Simulation summary

- C substituting for Si at the Σ3 (112)[1-10] symmetric tilt grain boundary in fluorite CoSi2, 0.96 solutes per nm² of boundary: DFT (r2SCAN) (remark: not checked against measurements) segregation energy from the same sort of site in bulk CoSi2 (negative if bound) (most stable site) -0.88 eV